DFT results

Compound & Symmetry & System & Theory & Remark & Result \\
\hline
ReMo3S8 & Imm2, no. 44 & -1.5% isotropic strain within the (010) plane & GFN1-xTB (tight binding) & doubtful: it relaxed to a cell whose proportions differ from the given one's by over 8% & cell volume per atom 17.3 Å3/atom \\
Sc$_6$SnB$_2$Sb & P4/mmm & - & GGA-PBEsol & - & formation enthalpy -0.68 eV atom⁻¹ \\